{"compound": "Ba2Ca3Bi2O2", "space_group": "#115", "method": "r2SCAN+D3(BJ)", "calculated Eg [eV]": 0.86}
{"compound": "SrIrZn2", "space_group": "Cm", "method": "BEEF-vdW", "mean atomic volume [Å³/atom]": 23.0}
{"compound": "ordered BBr0.5I2.5", "space_group": "#6", "system": "P = 4 GPa", "method": "r2SCAN+D3(BJ)", "lowest optical phonon frequency at Γ (imaginary shown as negative) [cm^-1]": 46.26}
{"compound": "VTiSiC3", "space_group": "#156", "system": "+2.4% [11-20]/[1-100] shear strain", "method": "r2SCAN", "calculated Eg [eV]": 0.00}
{"compound": "Na3AuC4N4", "space_group": "#161", "method": "GW (G₀W₀@r2SCAN)", "calculated minimum direct energy gap [eV]": 6.965}
{"compound": "half-Heusler LiCaP", "method": "GW (G₀W₀@HSE06)", "calculated Eg [eV]": 3.17}
{"compound": "In3AlSb3As", "space_group": "#25", "method": "PBEsol", "lowest optical phonon frequency at Γ (imaginary shown as negative) [cm^-1]": 33.31}
{"compound": "In2GaAlP4", "space_group": "#156", "method": "r2SCAN+rVV10", "mean atomic volume [Å³/atom]": 22.8}
{"compound": "SrCdAsI", "space_group": "#166", "method": "PET-OMat-S+D3(BJ) (machine-learned potential)", "remark": "without LO-TO splitting", "ω_max(Γ) [cm^-1]": 177}
{"compound": "MoTaW4", "space_group": "Cmmm", "method": "optB88-vdW", "DOS within ~0.2 eV of EF [states/eV per atom]": 0.413}
{"compound": "BaCuSn", "space_group": "#44", "method": "PET-OMat-S (machine-learned potential)", "bulk modulus B0 [GPa]": 37}
{"compound": "zinc metasilicate", "space_group": "#161", "method": "HSE06", "calculated Eg [eV]": 5.83}
{"compound": "Na2Hf2O5", "space_group": "#12", "system": "+1.5% axial strain along [100] at fixed cross-section", "method": "HSE06", "calculated minimum direct energy gap [eV]": 5.047}
{"compound": "antiperovskite tetracobalt nitride", "method": "PET-OMat-S (machine-learned potential)", "remark": "without LO-TO splitting", "ω_max(Γ) [cm^-1]": 626}
{"compound": "Ba2Br5", "space_group": "#72", "method": "PBEsol", "DOS within ~0.4 eV of EF [states/eV per atom]": 0.180, "GH [GPa]": 14.80, "Hill-averaged Young's modulus [GPa]": 38.21, "Hill-averaged Poisson ratio": 0.291, "longitudinal wave velocity of the polycrystalline aggregate [km/s]": 3.134, "transverse sound velocity vt of the polycrystalline aggregate [km/s]": 1.702}
{"compound": "HfZr5Al3N3", "space_group": "#8", "system": "at the lattice parameters of HfZr5Ga3N3", "method": "r2SCAN", "average nearest-neighbor distance [Å]": 2.409, "average Al-site bond length (13 nearest neighbors) [Å]": 3.125}